* chlorinated monoclinic HfO2(-111), with 2.3 terminal Cl and 6.9 bridging Cl per nm², one impact of a neutral 25 eV Ar atom, incident along the normal, aimed at a point 0.1 Å from the highest Hf atom, on a line that passes 0.10 Å from Hf at the top and 1.27 Å from O 1.5 Å below the top, slab at 0 K, depths below the host's highest atom, negative above it: r²SCAN molecular dynamics (remark: one trajectory, not a mean) nearest-neighbor distance of the projectile at t = 1.2 fs 3.71 Å, nearest-neighbor distance of the projectile at t = 7.1 fs 3.18 Å, nearest-neighbor distance of the projectile at t = 13 fs 2.72 Å, nearest-neighbor distance of the projectile at t = 19.1 fs 2.36 Å, nearest-neighbor distance of the projectile at t = 25.6 fs 2.21 Å, nearest-neighbor distance of the projectile at t = 35.2 fs 1.64 Å
* gaseous Nb(SH)2⁻, quintet, anion of: bis(sulfanyl)niobium: PBE0-D3(BJ)//ωB97X-D3(BJ) (remark: the singlet is spin-contaminated, so the true gap may differ much; a ground state's spin is unsure) E_el(S = 0) − E_el(S = 2) 0.62 eV
* an isolated pair of neutral I and Re atoms, lowest electronic state found, the interaction energy over the bare nuclei's repulsion: scalar-relativistic r²SCAN (remark: not checked against measurements) φ(r = 0.9 Å) 0.00778, φ(r = 1 Å) 0.00552, φ(r = 1.1 Å) 0.00394
* reaction CH* → C* + H* on Si-terminated ZrSi2(021) (axes c < a < b): r²SCAN+rVV10//rev-vdW-DF2 (remark: the same calculation in rev-vdW-DF2 missed its lab check) reaction barrier measured from the adsorbed reactant 1.73 eV
* gas-phase dissociation Ir(O2CH)⁻ (rearranged) → Ir⁻ + O2CH: ωB97M-V//ωB97X-D3(BJ) (remark: not checked against measurements; a ground state's spin is unsure) dissociation energy D_0 3.82 eV
* amorphous gallium zinc oxide (Ga:Zn = 2:1 in atomic ratio) with interstitial hydrogen, 168-atom sample no. 8: r²SCAN + transition-state theory (remark: a learned potential made the glass; the activation energy is too high, to judge by measurements) log10 of the defect diffusion coefficient in cm²/s for charge state +1 at 100 °C -18.0, log10 of the defect diffusion coefficient in cm²/s for charge state +1 at 200 °C -14.6, log10 of the defect diffusion coefficient in cm²/s for charge state +1 at 300 °C -12.3, log10 of the defect diffusion coefficient in cm²/s for charge state +1 at 400 °C -10.7
* dried amorphous SiO2 with strained, exposed Si sites, 1.4 free OH/nm² and adsorbed BCl3, coverage 0.69 per nm², reacted: split into BCl2 (on O) and Cl (on Si), 1 B-Cl bond opened: HSE06-D3//r²SCAN+rVV10 (remark: the same calculation in r2SCAN+rVV10 missed its lab check; one small patch, and a learned potential made the glass; the surface is metastable, as it has a lower form; other products may be lower) adsorption energy of the reacted state relative to the gas-phase molecule (negative if exothermic) -3.62 eV
* Si dangling bond back-bonded to two Si and one O near the interface of the Hf0.5Zr0.5O2/SiO2/Si(001) stack, 0.5 Å into the Si from interface 4, the lower (001) face of Si against SiO2: hybrid DFT (HSE06) (remark: one site in one model; this method failed its lab check) (+1/0) charge transition level above the Si VBM 0.25 eV, energy from the +1/0 defect level up to the conduction band minimum of silicon 0.88 eV, thermodynamic transition level ε(+1/0) relative to the valence band maximum of amorphous Hf0.5Zr0.5O2 3.54 eV, thermodynamic transition level (+1/0), energy below the conduction band minimum of amorphous Hf0.5Zr0.5O2 1.77 eV, thermodynamic transition level ε(+1/0) relative to the valence band maximum of amorphous SiO2 4.02 eV, thermodynamic transition level (+1/0), energy below the conduction band minimum of amorphous SiO2 3.45 eV
* the reaction CH2CNCH2* → CH2CN* + CH2* on Si-terminated IrSi(011) (axes b < a < c): rev-vdW-DF2 (remark: not checked against measurements) reaction energy E_rxn, non-interacting separate adsorbates -0.33 eV
* amorphous In-Ga-Zn oxide (In:Ga:Zn = 5:1:6), O atom (bonded to 2 In, 1 Ga and 1 Zn; 3.97 Å from the defect) at an O vacancy holding two H (charge 0; as two H on metals; the missing O was bonded to 1 In and 3 Zn; nearest metals Zn at 1.9 Å, Zn at 1.9 Å, In at 2.1 Å, Zn at 2.2 Å and In at 3.6 Å): DFT (r2SCAN) (remark: not checked against measurements; a learned potential made the glass; with the core hole its sign may differ) initial-state O 1s core-level binding energy shift relative to the O average in the defect-free film 0.11 eV, O 1s binding energy shift in the initial-state approximation, relative to the same atom without the defect 0.03 eV
* an O vacancy in amorphous In-Ga oxide (In:Ga = 1:2), 180-atom sample no. 1: DD-PBE0 + transition-state theory with r²SCAN prefactors (remark: a learned potential made the glass; not checked against measurements; a lower path may be missing) log10 of the defect diffusion coefficient in cm²/s for charge state +2 at 100 °C -18.9, log10 of the defect diffusion coefficient in cm²/s for charge state +2 at 200 °C -14.8, log10 of the defect diffusion coefficient in cm²/s for charge state +2 at 300 °C -12.2, log10 of the defect diffusion coefficient in cm²/s for charge state +2 at 400 °C -10.4
* TiF4(g) + 8 SiH3Cl(g) → TiSi2(s) + 4 SiCl2(g) + 2 SiF2(g) + 12 H2(g): r²SCAN+rVV10//rev-vdW-DF2 (remark: this method missed its lab check, putting depositions too far uphill) electronic energy change of the reaction, ΔE 8.86 eV, free energy of reaction, ΔG_r, at 200 °C and a partial pressure of 1 bar for each gas 3.00 eV, free energy of reaction, ΔG_r, at 300 °C and a partial pressure of 1 bar for each gas 1.92 eV, free energy of reaction, ΔG_r, at 400 °C and a partial pressure of 1 bar for each gas 0.83 eV